Calculated properties

At the harmonic transition-state theory on r²SCAN+rVV10//rev-vdW-DF2 level, cyclo[C(CH)CHCHCHCH]* + O* → cyclo[C(C)CHCHCHCH]* + OH* on Rh(111) (remark: the same calculation in rev-vdW-DF2 missed its lab check on barriers; the slab's lower magnetic state isn't used) shows a 200 °C forward rate constant per site at unit coverages, log10(k/s⁻¹) of -0.4, a 300 °C forward rate constant per site at unit coverages, log10(k/s⁻¹) of 2.0, a 400 °C forward rate constant per site at unit coverages, log10(k/s⁻¹) of 3.7 and a lg(k_rev/s⁻¹) at 300 °C, site-normalised, unit coverages of 3.0.
At the r2SCAN meta-GGA level, interstitial hydrogen in amorphous indium gallium oxide (In:Ga = 2:1) (model 8 (180 atoms/cell)) (remark: a learned potential made the glass; not checked against measurements; the RPA puts such levels lower in energy) shows a +1/-1 charge-state transition level measured downward from the CBM (each charge at its preferred site, non-hydride configurations excluded at -1) of -1.45 eV.
At the r²SCAN + Boltzmann transport with a constant mean free path level, Ta5As4 [I4/m] (r2SCAN structure) (remark: this method missed its lab check; so anisotropic that a polycrystal's value can lie far from the mean) shows an apparent charge-carrier density from the modulus of the mean Hall constant at 295 K of 0.781 ×10²² cm⁻³ and a Hall mobility per nanometre of carrier mean free path (T = 295 K) of 2.62 cm² V⁻¹ s⁻¹.
At the PBEsol + Boltzmann transport with electron-phonon scattering level, cubic Ni₂ZnGe [Fm-3m, cubic] (remark: the same calculation in r2SCAN missed its lab check on Hall coefficients for a constant mean free path) shows a 295 K ordinary Hall coeff. (low field, − for electrons, + for holes) of 0.771 ×10⁻¹⁰ m³/C and a 295 K carrier Hall mobility (phonon scattering only) of 4.7 cm² V⁻¹ s⁻¹.
According to rev-vdW-DF2, Al(CH₂CHCH₂)(CH₃)₂(ads) → Al(CH₃)₂(ads) + CH₂CHCH₂(ads) on mixed-terminated (Al/Ir) IrAl(110) has a d(Al–C) at the transition state for the bond being cleaved of 3.01 angstrom, a rigid-slab imaginary frequency at the first-order saddle point, given as a positive number of 129 1/cm, a total net Bader charge of the adsorbed species in the TS geometry of 0.30 e and a ZPE correction to Ea,fwd of -0.04 eV.
According to scalar-relativistic r²SCAN, a single gas-phase pair of neutral Tc and Tl atoms (spin-polarized (unrestricted), lowest state found) has a number of excess majority-spin electrons at a distance of 0.9 Å of 0.00, a number of excess majority-spin electrons at a distance of 1 Å of 0.00, a number of excess majority-spin electrons at a distance of 1.1 Å of 2, a number of excess majority-spin electrons at a distance of 1.2 Å of 0.00, a number of excess majority-spin electrons at a distance of 1.3 Å of 0.00 and a number of excess majority-spin electrons at a distance of 1.4 Å of 0.00.
According to DFT (PBEsol), GaN (wurtzite), Lu content 33.3% of cation sites (fully relaxed, single Ga₃₂Lu₁₆N₄₈ SQS) (remark: not checked against measurements) has a thickness-extensional coupling factor squared, k_t² of 10.3 %.
At the DFT (PBEsol) level, the RP-type layered perovskite Sr₅Ti₄O₁₃ ((001) film at 0% biaxial strain, space group Ccc2, the ideal Ruddlesden-Popper cell's axes a ≤ b, single domain at 0 K and fixed strain) (remark: the same calculation in r2SCAN+rVV10 missed its lab check; functionals disagree on whether it's polar; the cell is polar, so this may be a frozen ferroelectric's response) shows a through-thickness large-signal dielectric constant κ for a ±1 MV/cm field swing of 50.9, an induced polarization along the film normal at E = 1 MV/cm of 4.42 μC cm⁻² and an electrostatic energy density stored at 1 MV/cm along the film normal of 2.20 J/cm³.
According to optB88-vdW//rev-vdW-DF2, the reaction CO* → C* + O* on Si-terminated CoSi2(111) precovered with 16.1 Si per nm² (surface cell area 1.12 nm²) (remark: the same calculation in rev-vdW-DF2 missed its lab check on clean surfaces' barriers; the surface itself rearranges) has a transition-state energy relative to the separately adsorbed products of 1.73 eV.
According to RPBE on r²SCAN+rVV10 geometries, single Ta atom on freestanding monolayer 1H-WS₂ with one W and three adjacent S atoms removed from the upper face (remark: not checked against measurements; leaving the opening costs more) has an Eb(bottom→top) through the sheet, referenced to the landing site of 1.03 eV.
According to RPBE ΔSCF on r²SCAN+rVV10 geometries, a C atom (in C4H12N2Ti; bonded to 3 H and N; one of 4 alike) of the adsorbed product of the step Ti(NMe2)3* → Ti(NMe2)2* + NMe2* (earlier: Ti(NMe2)4 dissociates at its bond to NMe2) on bare Ru(0001) (coverage 0.99 per nm²) (remark: not checked against measurements; the product may have lower forms) has a C 1s binding energy shift with respect to C bound to 3 H and one N in gas-phase TDMAT (work function of the adsorbate-free surface added) of -0.58 eV.
At the r²SCAN+rVV10 level, the initially bare InP(110) surface at HCl coverage of 6.1 nm⁻² (1.47 nm² surface cell) (remark: a rebuilt layer, which a real surface needn't reach) shows an avg. Bader partial charge, added H on 1 P of -0.45 e and an average H–P bond length of added H bonded to 1 P of 1.410 angstrom.
At the DFT (PBEsol) level, hexagonal LaRh₃ [P6₃/mmc, hexagonal] (at the r2SCAN equilibrium geometry) shows an a-axis ρ₀λ figure of merit in the constant-mean-free-path approximation of 12.5 ×10⁻¹⁶ Ω m², a ρ₀λ product along c (constant mean free path approximation) of 15.2 ×10⁻¹⁶ Ω m² and a resistivity times electron mean free path (same λ for all states, from the directional mean of the conductivity) of 13.3 ×10⁻¹⁶ Ω m².
According to r²SCAN+rVV10, single Sb atom on freestanding 1H-WS₂ monolayer with two adjacent S column vacancies (four S atoms missing) (at the transition state for crossing the sheet) has a distance from the sheet's mid-plane of 0.00 angstrom, a Bader charge of Sb of -0.29 e, an atomic moment of antimony by Hirshfeld analysis of 0.07 μB, a total magnetic moment of 1 μB, a nearest-neighbor Sb–W distance of 2.43 angstrom and a deformation energy, E_def, of the 2D sheet of 4.92 eV.
At the r²SCAN+rVV10 level, one H2 molecule in amorphous SiO2 of ordinary density, built by bond switching (remark: this method missed its lab check on average over such films; the glass is a bond-switching model; in some cells what the saddle joins is unconfirmed) shows a 5-cell median of the bottleneck energy on the easiest permeation path through the glass, relative to the permeant in vacuum of 0.17 eV, a ZPE-corrected permeation barrier (highest point on the lowest-barrier path through the glass, relative to the free gas, median of 5 cells) of 0.26 eV, a 5-cell median of the bottleneck energy on the easiest diffusion path through the glass, relative to the most stable site of 0.31 eV and a migration energy Em including zero-point energy (highest point of the easiest path across the glass, relative to the most stable site, 5-cell median) of 0.36 eV.
At the PBEsol + Boltzmann transport with a constant relaxation time level, orthorhombic Lu₂Ni₃Si₅ [Ibam, orthorhombic] (r2SCAN-optimized geometry with lattice parameters c < a < b) (remark: the same calculation in r2SCAN missed its lab check on Hall coefficients for a constant mean free path) shows a weak-field ordinary Hall coefficient at 295 K with the magnetic field along the a axis of 10.9 ×10⁻¹⁰ m³/C, an ordinary RH at 295 K (H ∥ b, low-field limit, negative if electron-like) of 9.24 ×10⁻¹⁰ m³/C, a low-field ordinary Hall coefficient RH at 295 K for B ∥ c of 13.2 ×10⁻¹⁰ m³/C and a low-field ordinary Hall constant at 295 K, averaged over field directions (positive if hole-like) of 11.1 ×10⁻¹⁰ m³/C.
According to ωB97M-V//ωB97X-D3(BJ), the gas-phase ion-pair formation e⁻ + GeCl3(NEt2) → GeCl2(NEt2)⁺ + Cl⁻ + e⁻ (remark: not checked against measurements) has a thermochemical onset at 0 K of 7.41 eV.
At the r²SCAN+rVV10 level, the reaction Ti-O + H2O → Ti-OH + H-O of one molecule with one Ti-O bond in non-crystalline TiO₂ (at one 1.82 Å bond picked for a low product, with the attacked Ti bonded to 5 O, and the leaving O to 2 Ti at an angle of 146° to the bond, before the molecule comes) (remark: a learned potential made the glass) shows a Bader effective charge of the Ti being attacked of 2.27 e and a QTAIM charge of the leaving O atom of -1.11 e.
According to rev-vdW-DF2, cyclo[CH(SiI₂)CHCHCHCH]* decomposition to adsorbed cyclopentadienyl and SiI₂* over Ni-terminated δ-Ni₂Si(100) (indexed with b < a < c) has a d(Si–C) at the transition state for the bond being cleaved of 2.61 angstrom, a rigid-slab imaginary frequency at the first-order saddle point, given as a positive number of 168 1/cm, a total net Bader charge of the adsorbed species in the TS geometry of -0.15 e and a ZPE correction to Ea,fwd of -0.05 eV.
At the B2GP-PLYP-D3(BJ)//ωB97X-D3(BJ) level, the gas-phase DEA channel IrCl₃(NH₂) + e⁻ → IrCl₃ + NH₂⁻ (remark: not checked against measurements; spin-contaminated) shows a thermochemical onset at 0 K of 1.88 eV.
According to transition-state theory on rev-vdW-DF2//r²SCAN+rVV10, the reaction O-H* + Hf(NMe2)4 → O-Hf(NMe2)3* + HNMe2 (Hf(NMe2)4 = tetrakis(dimethylamido)hafnium) at a full inhibitor layer of trimethoxy(propyl)silane (bound by Si(nPr)(OMe)3 + H* → SiC5H13O2* + CH4O; 1.6 per nm²) on amorphous Ta₂O₅ surface bearing 4.7 OH groups per nm² (lateral cell area 1.27 nm², under 10 Pa of gas) (remark: not checked against measurements; one patch of a glass that a learned potential made; other bonds change too; the slab has a lower form; with estimated vibrations) has a log k (base 10, k in s⁻¹) for the surface reaction from the adsorbed state at 250 °C of 10.3, a log10 of the rate constant of the reverse reaction in s⁻¹ at 250 °C of 7.7 and a log10 of the reaction probability per surface collision at 250 °C of -2.2.
At the ωB97X-D3(BJ) level, gaseous SiCl3(Me-amd) (name: trichloro(N,N'-dimethylacetamidinato)silane) shows a Cl-Si-N bond angle (min.) of 91 degrees, a largest angle subtended at Si by Cl and N of 165 degrees and a N–Si–N angle of 68 degrees.
At the LAK on r²SCAN geometries level, an O atom (bonded to 2 In, 1 Ga and 1 Zn; 3.39 Å from the defect) at an O vacancy holding one H (charge -1; as H on metal; the missing O was bonded to 1 In, 1 Ga and 2 Zn; nearest metals Ga at 1.5 Å, In at 1.9 Å, Zn at 2.2 Å, In at 3.0 Å and In at 3.6 Å) in a-InGaZnO (In:Ga:Zn = 2:1:2) (remark: such values missed their lab check; a learned potential made the glass; metals trap two of the electrons, and in HSE06 such forms are almost never as stable as charge +1) shows a ¹⁷O QCC (C_Q) of -1.47 MHz.
According to LAK on r²SCAN geometries, an In atom (bonded to 6 O; 2.62 Å from the defect) at interstitial H (charge +1; as a hydroxyl; nearest metals In at 2.6 Å, In at 2.6 Å, In at 2.9 Å, Ga at 3.1 Å and In at 3.1 Å) in InGaZnO₄ (amorphous, low density, 5.24 g/cm³) (remark: such values missed their lab check, which had only other elements; a learned potential made the glass) has a ¹¹⁵In NQCC (C_Q) of -103 MHz.